DFT results

According to r²SCAN, the P-N pair (P_Si–N_i) in 4H-SiC (4H polytype, charge 0, Cs symmetry, local vibrational mode: the 3rd highest of 3, mostly of atoms other than the defect's N and P, in a phonon gap) (remark: its lab check passed, but had no case like this) has a ¹²C→¹³C isotope shift of the harmonic frequency for one C atom 1.82 Å from the defect's P of -8.5 1/cm.
At the r²SCAN level, the C-C pair (C_O–C_Si) in alpha-quartz SiO2 (charge +1, C1 symmetry, local vibrational mode: the 3rd highest of 3) (remark: its lab check passed, but had no case like this; may lie within the host's longitudinal optical band) shows a ¹²C→¹³C isotope shift of the harmonic frequency with both defect C atoms substituted of -19.6 1/cm and a harmonic isotopic shift on replacing ¹⁶O with ¹⁸O at a site 1.35 Å from the defect's C of -25.7 1/cm.
According to r²SCAN, a substitutional Be impurity in diamond cubic Si in Fd-3m, #227 (charge -1, C3v but nearly Td symmetry, local vibrational mode: the highest of 2, mainly a stretch of Si-Be, degenerate) (remark: a nearby empty level may soften the modes too much) has a ²⁸Si→³⁰Si isotope shift of the harmonic frequency for one Si atom 2.20 Å from the defect's Be of -3.0 1/cm.
At the r²SCAN level, Si on Zr's site next to interstitial H in monoclinic ZrO2 in P21/c (charge +1, C1 symmetry, local vibrational mode: the 5th highest of 6, mainly a stretch of O-Si) (remark: its lab check passed, but had no case like this) shows a ²⁸Si→³⁰Si isotope shift of the harmonic frequency for the defect's Si atom of -11.5 1/cm and a harmonic isotopic shift on replacing ¹⁶O with ¹⁸O at a site 1.65 Å from the defect's Si of -18.7 1/cm.
At the r²SCAN level, the C-P pair (C_Si–P_Si) in β-Si3N4 in P6_3/m, #176 (charge +1, Cs symmetry, local vibrational mode: the 5th highest of 5, in a phonon gap) (remark: its lab check passed, but had no case like this) shows a harmonic vibrational frequency shift on substituting ¹³C for the defect's ¹²C of -0.6 1/cm.
At the r²SCAN level, the In-H pair (In_Ga–H_i) in hexagonal GaN (charge -1, Cs symmetry, local vibrational mode: the highest of 3, mainly a stretch of In-H) shows a harmonic frequency shift on replacing the defect's hydrogen with deuterium of -422.8 1/cm and a ν(H)/ν(D) (harmonic, H → D at the defect) of 1.389.
According to r²SCAN, the F-H pair (F_O–H_i) in monoclinic HfO2 (charge -2, at a 4-fold site of O, C1 symmetry, local vibrational mode: the 2nd highest of 3) has a harmonic frequency shift on replacing the defect's hydrogen with deuterium of -397.7 1/cm and a ν(H)/ν(D) (harmonic, H → D at the defect) of 1.394.
At the r²SCAN level, N on O's site next to a vacancy of O in HfZrO4 in Pc (polar orthorhombic phase, Hf and Zr in alternate (001) planes, charge +3, at a 3-fold site of O, C1 symmetry, local vibrational mode: the only one, mainly a stretch of O-N) (remark: its lab check passed, but had no case like this; may lie within the host's longitudinal optical band) shows a ν_harm(¹⁵N) − ν_harm(¹⁴N) for isotopic substitution of the defect N of -14.1 1/cm and a harmonic isotopic shift on replacing ¹⁶O with ¹⁸O at a site 1.51 Å from the defect's N of -17.1 1/cm.
At the r²SCAN level, the C-H pair (C_O–H_i) in β-Ga2O3 in C2/m, #12 (charge -1, at a 3-fold site of O, Cs symmetry, local vibrational mode: the 2nd highest of 4, a bend or wag of H across its bond to C) shows a harmonic vibrational frequency shift on substituting ¹³C for the defect's ¹²C of -13.2 1/cm.
According to r²SCAN, the N-N pair (N_O–N_O) in InGaZnO4 in P2/m, #10 (Ga and Zn ordered in rows, charge +1, Ci but nearly C2h symmetry, local vibrational mode: the 2nd highest of 3 found about its light atoms) (remark: its lab check passed, but had no case like this; the defect has a further local mode, which wasn't calculated) has a ¹⁴N → ¹⁵N isotope shift of the harmonic frequency with both defect N atoms substituted of -14.1 1/cm.
According to r²SCAN, the H-O pair (H_i–O_i) in zinc-blende Si0.5Ge0.5 in F-43m, #216 (an ordered alloy, charge -1, Cs symmetry, local vibrational mode: the 3rd highest of 8, shared by the defect's O and H) has a harmonic wavenumber shift Δν on substituting ¹⁸O for ¹⁶O at the defect's oxygen site of -27.1 1/cm and a ²⁸Si→³⁰Si isotope shift of the harmonic frequency for one Si atom 1.60 Å from the defect's H of -7.3 1/cm.
According to r²SCAN, the N-H pair (N_O–H_i) in bixbyite In2O3 in Ia-3, #206 (charge 0, C1 symmetry, local vibrational mode: the highest of 4, mainly a stretch of N-H) has a harmonic frequency shift on replacing the defect's hydrogen with deuterium of -899.8 1/cm, a ν(H)/ν(D) (harmonic, H → D at the defect) of 1.370 and a ν_harm(¹⁵N) − ν_harm(¹⁴N) for isotopic substitution of the defect N of -7.0 1/cm.